The etch step (*O)3Si(OH) + HF(g) → (*O)3SiF + H2O(g) (HF replacing OH) on amorphous SiO2 with an OH coverage of 4.1 nm⁻² (initial Si site coordination: 4 O at 1.60/1.63/1.64/1.64 Å, A_cell = 1.45 nm²) was studied in RPBE//r²SCAN+rVV10 (remark: not checked against measurements; one patch of a glass that a learned potential made; one site of one small amorphous model; the surface is metastable, as it has a lower form), where its adsorption energy of the unreacted molecule (negative = exothermic) equals -0.28 eV, its reaction energy from the separated reactants to the separated products equals -0.34 eV, its most favorable ΔE_r among the sites examined, with reactants and products both at infinite separation equals -0.36 eV, its ΔE_rxn (separated reactants → adsorbed products, before desorption) equals -0.01 eV and its desorption energy of the product molecule equals -0.33 eV.
Within rev-vdW-DF2//r²SCAN+rVV10, the etch step (*Si)GeHF2 → *SiF + GeHF(g) (GeHF leaving) on H-terminated Si(111) with one H per top-layer Si atom (in-plane supercell area: 1.15 nm2) (remark: r2SCAN+rVV10 missed its lab check on desorption) is found to have a net reaction energy after product desorption of 0.94 eV.
Within PBEsol on r²SCAN+rVV10 geometries, TiO2 in the rutile structure with Al on 1 of the Ti sites and F on 1 of the O sites in 8 formula units (lowest-energy configuration found, (110) film under -2% biaxial strain, space group Cm, ideal rutile axes with a ≤ b) (remark: not checked against measurements) is found to have a mean Born dynamical charge of oxygen in the a direction of -2.77 e, an average Born effective charge of O along the b axis of -2.77 e, a mean Z*_cc(O) of -3.30 e, a mean Born dynamical charge of fluorine in the a direction of -1.52 e, an average Born effective charge of F along the b axis of -1.52 e and a mean Z*_cc(F) of -1.68 e.
the reaction Ni(tmeda)Cl2* + SiCl3* → Ni(tmeda)Cl* + SiCl4* on Ni/Si-terminated NiSi(111) (tmeda: tetramethylethylenediamine) was studied in rev-vdW-DF2 (remark: this method missed its lab check; the path may rise further; only an estimate, as no saddle converged), where its barrier height from the separately adsorbed reactants equals 0.45 eV.
Ti(HN(CH3)2)(N(CH3)2)(NH2)Cp adsorbed on N/Ti-terminated TiN(100) was studied in rev-vdW-DF2, where its minimum bond length from adsorbed-species titanium to surface nitrogen equals 1.97 angstrom, its shortest Ti(adsorbate)–Ti(surface) bond length equals 2.95 angstrom, its minimum bond length from adsorbed-species nitrogen to surface titanium equals 2.13 angstrom, its d_max(Ti-N) within the adsorbate equals 2.32 angstrom, its d_max(C-N) within the adsorbate equals 1.48 angstrom and its d_max(Ti-C) within the adsorbate equals 2.66 angstrom.
an isolated pair of neutral Al and Cl atoms (lowest electronic state found, head-on collision, by centre-of-mass energy) was studied in scalar-relativistic CCSD(T) (remark: not checked against measurements), where its distance of closest approach at 1 eV equals 1.546 angstrom, its distance of closest approach at 3 eV equals 1.492 angstrom, its distance of closest approach at 10 eV equals 1.365 angstrom, its distance of closest approach at 30 eV equals 1.173 angstrom, its distance of closest approach at 100 eV equals 0.876 angstrom and its distance of closest approach at 300 eV equals 0.622 angstrom.
Within transition-state theory on r²SCAN+rVV10 (no better than guessing on published processes), the initial uptake of (2,4-dimethylpentadienyl)(ethylcyclopentadienyl)ruthenium after the inhibitor acetic acid (100 Pa; a layer with a one-molecule gap in each cell wherever it stays, which leaves SiOCH with none) on pristine Ru(0001) against a methylated amorphous SiO2 model of SiOCH bearing 2.8 Si-CH3 and 1.4 OH groups per nm² (P_prec = 10 Pa) (remark: this method missed its lab check on sticking probabilities; first steps on ideal surfaces, not a film's selectivity; one patch of a glass that a learned potential made; the slab may have a lower form; this approach missed its lab check on selectivity; uptake on Ru(0001) is rough; uptake on SiOCH may be too low) is found to have a log10 of the Ru(0001)/SiOCH uptake rate ratio at 250 °C of -3.3 and a log10 of the Ru(0001)/SiOCH uptake rate ratio at 350 °C of -3.3.
Within CCSD(T)//PBE0-D3(BJ), the gas-phase reaction SiMe3(NMe2) + NH3 → SiMe3(NH2) + HNMe2 (remark: not checked against measurements) is found to have a ΔH_298K for the reaction of 2.4 kJ/mol.
electron-impact ion-pair formation from gas-phase WI6 giving WI5⁺ and I⁻ was studied in r²SCAN-D4//ωB97X-D3(BJ) (remark: not checked against measurements; a ground state's spin is unsure; the neutral has a lower form), where its thermochemical threshold at 0 K equals 5.58 eV.
Within r²SCAN + Kubo-Greenwood on PBEsol geometries, vacancies created by randomly removing Al atoms in Al1 Ir1 in Pm-3m (24% of Al sites, equivalent to 11.8 per 100 total lattice sites, no thermal vibrations, isotropic average) (remark: not checked against measurements; spin-orbit coupling, which is left out, would probably raise it) is found to have a residual resistivity ρ_0 of 42.5 μΩ cm and a residual electrical resistivity normalized by defect concentration of 3.6 μΩ cm per % of sites.
A complex of substitutional carbon on the oxygen site and substitutional fluorine on the oxygen site in baddeleyite-type HfO2 (S = 1/2 center of charge +2 and roughly C1 symmetry, on one O site coordinated by 3 Hf at 2.08 Å on average and another by 3 Hf at 2.08 Å on average) was studied in PBEsol on HSE06 geometries, where its sum of C atomic spin populations equals 0.67 electrons, its sum of F atomic spin populations equals 0.01 electrons, its sum of Hf atomic spin populations equals 0.09 electrons and its sum of O atomic spin populations equals 0.22 electrons.
Within PBEsol, Zr-doped polar orthorhombic (Pca2_1) HfO2 with Zr on 25% of cation sites, the dopants filling adjacent cation planes normal to the polar phase's c axis in turn (σ = 0, Hf24Zr8O64 simulation cell, monodomain, direction 1 = longest axis, direction 3 = +P defined from the fluorite structure) (remark: not checked against measurements) is found to have an elastic modulus C44 of 89 GPa, an elastic modulus C55 of 91 GPa and an elastic modulus C66 of 131 GPa.